Simulation summary

According to phonons alone in r²SCAN, at 300 K, hexagonal Zr3Nb2Ge3 [P63/mcm, No. 193] has an electron mean free path λ at 300 K (r2SCAN, with any SOC correction) of 3.9 nm and an intrinsic (phonon-limited) resistivity ρ at 300 K of 61.74 μΩ-cm.